Computed values

formula; space group; case; functional; remark; electron effective mass m* [m_e]; measured
TlGaS2; P-6m2; -; PBE+D4; doubtful: the gap is so narrow that the bands may be inverted; 0.07; -
Na2Se2Zn; Ibam; in the Na2ZnS2 lattice; PBE; -; 0.19; -
arsenopyrite iron arsenic sulfide; -; -4.5% (100) biaxial strain; PBE; doubtful; 1.96; -
marcasite ruthenium diphosphide; -; -; PBEsol; -; 0.66; -
Hf3S4Se2; -; two-dimensional crystal, both in-plane lattice constants changed by +1.5%; r2SCAN; doubtful; 0.47; -
thorium brannerite (ThTi2O6); -; -; PBEsol; doubtful; 1.67; -
HfO7Sr3Ti; I4mm; -; PBEsol; -; 0.65; -
ordered PbS0.2Se0.4Te0.4; R3m; +2.4% (0001) biaxial strain; PBEsol; doubtful: the gap is so narrow that the bands may be inverted; 0.12; -
B8N7P; Fmm2; -; GFN1-xTB (tight binding); -; 0.59; -
Al5P2As3; R3m; +1% biaxial strain in the (0001) plane, other dimensions held; PBE+D3(BJ); -; 0.35; -
Sc3BiO6; R3; -; revPBE; -; 1.32; -
CdPbSSe; Cm; -; PBE; -; 0.54; -
ordered LiTa0.5Nb0.5O3; R-3; -; PBEsol; -; 0.61; -
Sc2CS; P3m1; -; PBE; -; 1.21; -
HfPtS2Se2; -; two-dimensional crystal; SCAN; -; 0.40; -
ordered Ge0.25Si0.75O2; C2/m; -; r2SCAN; -; 0.46; -
BaSrZr2O6; P4/mmm; -; LDA; -; 0.47; -
ordered Sr0.5Ca0.5S0.5Te0.5; R3m; -; rVV10; -; 0.39; -
barium nickel fluoride (BaNiF4); Cmc2_1; under uniaxial strain of +0.75% in the [100] direction; PBEsol; doubtful; 1.66; -
Pb3S2Se; P-3m1; -; WC; doubtful; 0.12; -
CuRb5Se3; P-62m; -; r2SCAN+D3(BJ); -; 0.29; -
4H-zinc sulfide; -; +1% (0001) biaxial strain; PBE; -; 0.17; unstrained ZnS (hexagonal (C6v)): electron mass = 0.28 m_e (single crystal)
As2BGa2Sb; P3m1; -; mBJ; -; 0.22; -
ordered In0.4Al0.6P0.4As0.6; R3m; -; r2SCAN; -; 0.36; -
S2SeZn3; P3m1; +1.5% (0001) biaxial strain; PBE; -; 0.14; -
Cd2MgO6Zn3; Cm; under biaxial strain of +2% in the (100) plane, other dimensions fixed; PBE; -; 0.12; -
Ga4In4N12ScY3; P3m1; -; PBE; -; 0.17; -
double perovskite Cs2AgSbBr6; Fm-3m; -; PBE; -; 0.27; -
GaAlP2; R3m; -; PBE; -; 0.26; -
KO6Sc2Ta; P4mm; -; RPBE; -; 3.24; -
Ga5InN6; P3m1; -; r2SCAN; -; 0.16; -
ordered Cd0.25Zn0.75S; Cm; P = 12 GPa; PBE+D3(BJ); -; 0.18; -